First-principles data

formula, symmetry, method, formation energy [eV per atom], measured
lithium cadmium tin antimonide (Li6Cd5SnSb4), I-4, r2SCAN+rVV10, -0.4, -
LiCa3Al6O12, R3m, r2SCAN, -3.1, -
(B3P4H16)(BF4), P1, r2SCAN+rVV10, -0.7, -
LiCoPd2Be14, P3m1, r2SCAN, -0.3, -
BeAl2SiN4, I-4, r2SCAN+rVV10, -1.5, -
LiVSe2, P63/mmc, r2SCAN, -1.1, -
GaSiAsSe, R3m, r2SCAN+rVV10, -0.4, -
gadolinium gold oxide (GdAu3O6), C2/c, HSEsol, -1.0, -
hafnium niobium carbide (HfNb2C3), P4/nmm, r2SCAN, -0.8, -
3R-Ta2CS2, -, vdW-DF-cx, -1.0, -
indium oxide (InO), I4/mmm, r2SCAN, -1.6, -
K3Na2AlGe2S8, P1, r2SCAN, -1.1, -
Sc2HfB4O, R-3m, r2SCAN, -1.6, -
CaCo2SiO6, C2/m, r2SCAN+rVV10, -2.3, -
α-Zr2N2S, -, r2SCAN+rVV10, -2.0, -
SiO2, Fdd2, r2SCAN, -3.0, "SiO2 (α-quartz): formation enthalpy -910.7 kJ/mol (298 K, assessed for consistency with phase equilibria)"
Sn13Te10S3, R3, r2SCAN+rVV10, -0.3, -
titanium nickel hydride (Ti3Ni11H2), Cmmm, r2SCAN, -0.3, -
calcium tantalum oxide (CaTa2O6), P-3, r2SCAN, -3.3, -
potassium niobium selenide (KNbSe2), Cm, r2SCAN+rVV10, -1.2, -
PbCm2S4, I-42d, HSE06, -1.7, -
La3ScAl2O9, P-3c1, r2SCAN, -3.7, -
barium lanthanum gold oxide (Ba2LaAuO6), R-3, r2SCAN, -2.3, -
SiS2, I-42d, HSE06, -0.7, "SiS2 (Ibam): formation enthalpy -250.6 kJ/mol, or -0.8658 eV/atom (298 K)"